DFT results

monoclinic Ag2K2SiGeO6 in #5 / PBEsol / unit-cell parameter a: 6.151 Å / b: 11.13 Å / cell length c: 5.187 Å / theoretical density: 4.621 g cm⁻³ / average nearest-neighbor distance ⟨d_NN⟩: 1.932 Å / ∠(a, c) of the conventional cell: 96.65 degrees
orthorhombic MoW3Se6Te2 in #25 / LDA / calculated minimum direct band gap: 0.905 eV
Zn3CS in P3m1 / PBEsol / density of electronic states g(E) within roughly 0.2 eV on either side of the Fermi level: 0.075 states/eV per atom
CsCl-type KBr / B3LYP / calculated energy band gap: 5.64 eV; vs experimental value: KBr (Fm-3m): band gap 7.6 eV